Calculated properties

* Al₃As₂Sb (P3m1): PBEsol wavenumber of the lowest-lying optical phonon at the Brillouin zone centre (negative if imaginary) 50.33 1/cm